First-principles data

1. WMoS<sub>3</sub>Se in Pm, 2D slab, 2-layer-thick film: DFT (LDA) (remark: doubtful) ionization energy 5.76 eV
2. Ni<sub>3</sub>IrSi<sub>4</sub> in Pm, Al<sub>Si</sub> (site 2 of 4), 25% Al-doped: DFT-PBEsol lattice parameter a 5.557 angstrom, lattice constant b 3.009 angstrom, unit-cell edge length c 5.976 angstrom, mean distance between the dopant and its 8 nearest neighbours 2.495 angstrom, change in average atomic volume 0.082 %
3. magnesium antimonate(100) in P4<sub>2</sub>/mnm, 9.5 Å thick: MS2 ionization energy 8.43 eV
4. BiSbTe<sub>3</sub>, Sn<sub>Bi</sub> in a sheet, substitution level 1/4: HSEsol (remark: doubtful) computed largest E<sub>g</sub> near the Fermi energy 0.647 eV, net spin magnetic moment per cell 0.500 μB, maximum local spin moment 0.067 μB
5. TaNbP<sub>2</sub>(010) in Pmm2, 5.0 Å thick: DFT-r2SCAN E<sub>vac</sub> − E<sub>F</sub> 4.62 eV
6. TiNbO<sub>4</sub>(100) in Imm2, 3.9 Å thick: DFT-PBEsol E<sub>vac</sub> − E<sub>F</sub> 3.61 eV
7. hafnium zirconate in Pc: DFT-r2SCAN lattice parameter a 5.068 angstrom, lattice constant b 5.042 angstrom, unit-cell edge length c 5.254 angstrom, calculated density 8.254 g/cm³, average nearest-neighbor distance ⟨d<sub>NN</sub>⟩ 2.061 angstrom, lattice parameter β (conventional cell) 90.19 °
8. Y2AlSi2 in C2/m, neutral Al vacancy, under +1.5% of biaxial strain in the (001) plane, 35-atom cell: DFT-r2SCAN electronic density of states near the Fermi level (within about 0.4 eV) 0.465 states/eV per atom
9. TiMoC in P3m1, (11-20) surface, 7.5 Å film: DFT-PBE E<sub>surf</sub> 2.95 J m⁻²
10. Ta<sub>2</sub>NbN<sub>3</sub> in P3, Mo<sub>Nb</sub> (3-fold site), substitution level 1/6: MACE-MPA-0 (machine-learned potential) substitution energy 1.07 eV
11. cubic boron nitride(110), 3.8 Å thick: HSE06@PBE ionization energy 7.15 eV
12. Bi<sub>4</sub>Sb<sub>4</sub>Se<sub>3</sub>STe<sub>8</sub>, 2D slab: SevenNet-0+D3(BJ) (machine-learned potential) (remark: doubtful: the cell and its end members may not have kept one structure) E<sub>mix</sub> (reference: BiSbSeTe<sub>2</sub> and BiSbSTe<sub>2</sub> sheets of the same type) 0.101 meV per atom